Computed values

r2SCAN+D3(BJ) predicts that P substituting for S (1-fold site) in Bi2OS2 [P4/nmm] (25% P) (remark: doubtful) has a total magnetic moment per cell of 1 Bohr magnetons and a max. atomic spin moment m$_{s}$ of 0.541 Bohr magnetons. r2SCAN0 predicts that a neutral La vacancy in BaLaNO [Pmc21] (32-atom cell) has a total magnetic moment per cell of 3 Bohr magnetons and a max. atomic spin moment m$_{s}$ of 0.736 Bohr magnetons. WC gives the point defect Ca$_{\mathrm{La}}$ in orthorhombic lanthanum gallate (1 in every 8 substituted) (remark: doubtful: the moment doesn't fit the electron count, so bands are partly filled on this k-mesh) a total magnetic moment per cell of 0.762 Bohr magnetons and a max. atomic spin moment m$_{s}$ of 0.043 Bohr magnetons. r2SCAN predicts that the point defect Sn$_{\mathrm{Sb}}$ in YCd$_{2}$SbO$_{6}$ [R3] (1 in every 4 substituted) has a total magnetic moment per cell of 1 Bohr magnetons and a max. atomic spin moment m$_{s}$ of 0.122 Bohr magnetons. optB86b-vdW predicts that Pb substituting for In (6-fold site) in Ba2In2O5 [Ima2] (1 in 8) (remark: doubtful) has a total magnetic moment per cell of 0.094 Bohr magnetons and a max. atomic spin moment m$_{s}$ of 0.023 Bohr magnetons. HSE06 gives the point defect Nb$_{\mathrm{Al}}^{0}$ in NbCo$_{9}$Al$_{2}$ [P4/mmm] (48-site supercell) a total magnetic moment per cell of 47.43 Bohr magnetons and a max. atomic spin moment m$_{s}$ of 2.060 Bohr magnetons. r2SCAN+rVV10 predicts that the point defect V$_{\mathrm{As}}^{0}$ (next to 2 B and 2 Ga) in Ga$_{3}$B$_{2}$As$_{5}$ [Imm2] (50-site supercell) has a total magnetic moment per cell of 1 Bohr magnetons and a max. atomic spin moment m$_{s}$ of 0.256 Bohr magnetons. HSE06 predicts that N substituting for O (next to 1 Fe) in Sr2FeO3Cl [P4/nmm] (16.7% N) has a total magnetic moment per cell of 9 Bohr magnetons and a max. atomic spin moment m$_{s}$ of 4.159 Bohr magnetons.